Calculated properties

At the r2SCAN level, BaCaInGa in F-43m shows a mean Bader charge (Ba) of 1.04 e, a mean Bader charge (Ca) of 1.33 e, a mean Bader charge (In) of -1.22 e and a mean Bader charge (Ga) of -1.16 e.